- SrIrF6 (C2/m): r2SCAN shifted to the HSE06 gap principal refractive index at 589 nm (axis inclined 34° to c) 1.69, 589 nm refractive index along an indicatrix axis inclined at 46° to a 1.79, refractive index along the b axis at 589 nm 1.80
- Hf(SeO4)2 (P-3m1): r2SCAN+rVV10 shifted to the HSE06 gap real part of the refractive index at 589 nm with the electric field perpendicular to c 1.77, refractive index for 589 nm light polarised parallel to the c-axis 1.81
- Rb3Cu5O4 (P21/c): r2SCAN shifted to the HSE06 gap refractive index at 589 nm normal to the ab plane 2.00, refractive index along the b axis at 589 nm 2.03, a-axis refractive index at 589 nm 2.04
- Sr2Sb2S5 (P21/c): r2SCAN+rVV10 shifted to the HSE06 gap refractive index along the b axis at 589 nm 2.62, 589 nm refractive index along an indicatrix axis inclined at 39° to a 2.66, principal refractive index at 589 nm (axis inclined 19° to c) 2.86
- CsCaNpBr6 (P-31c): r2SCAN+rVV10 shifted to the HSE06 gap real part of the refractive index at 589 nm with the electric field perpendicular to c 1.70, refractive index for 589 nm light polarised parallel to the c-axis 1.68
- CsNaMg2Bi2 (P4mm): r2SCAN+rVV10 shifted to the HSE06 gap real part of the refractive index at 589 nm with the electric field perpendicular to c 3.71, refractive index for 589 nm light polarised parallel to the c-axis 3.74
- Tl3FeF6 (P21/c): r2SCAN+U shifted to the HSE06 gap a-axis refractive index at 589 nm 1.86, refractive index at 589 nm normal to the ab plane 1.90, refractive index along the b axis at 589 nm 1.93
- aminopyrine (Cc): r2SCAN+rVV10 shifted to the HSE06 gap 589 nm refractive index along an indicatrix axis inclined at 30° to a 1.61, refractive index along the b axis at 589 nm 1.62, principal refractive index at 589 nm (axis inclined 22° to c) 1.73
- Ta2Ir2SnSi (Pm): r2SCAN shifted to the HSE06 gap refractive index along the b axis at 589 nm 4.68, 589 nm refractive index along an indicatrix axis inclined at 8° to a 4.69, n(589 nm) nearly ⊥ ab 4.73
- Rb2AmCl6 (I4/m): r2SCAN+rVV10 shifted to the HSE06 gap real part of the refractive index at 589 nm with the electric field perpendicular to c 1.85, refractive index for 589 nm light polarised parallel to the c-axis 1.62
- CsMnAmSe3 (Cmcm): r2SCAN+rVV10 shifted to the HSE06 gap a-axis refractive index at 589 nm 2.55, refractive index along the b axis at 589 nm 2.29, refractive index for 589 nm light polarised parallel to the c-axis 1.78
- Pb2NiPdO6 (R3): r2SCAN+U shifted to the HSE06 gap real part of the refractive index at 589 nm with the electric field perpendicular to c 2.69, refractive index for 589 nm light polarised parallel to the c-axis 2.83
- AgHgBrF2 (P21/m): r2SCAN+rVV10 shifted to the HSE06 gap refractive index along the b axis at 589 nm 2.02, 589 nm refractive index along an indicatrix axis inclined at 43° to a 2.14, principal refractive index at 589 nm (axis inclined 28° to c) 2.38
- BaMgSbF (P4/nmm): r2SCAN+rVV10 shifted to the HSE06 gap real part of the refractive index at 589 nm with the electric field perpendicular to c 3.00, refractive index for 589 nm light polarised parallel to the c-axis 2.82
- BaAg2GeTe3S (P1): r2SCAN+rVV10 shifted to the HSE06 gap 589 nm refractive index along an indicatrix axis inclined at 34° to a 3.15, principal refractive index at 589 nm (axis inclined 52° to c) 3.50, n(589 nm) at 36° from the b axis 3.69
- ZnNiCoO(PO4)2 (Pnma): r2SCAN+U shifted to the HSE06 gap a-axis refractive index at 589 nm 2.61, refractive index along the b axis at 589 nm 3.56, refractive index for 589 nm light polarised parallel to the c-axis 2.63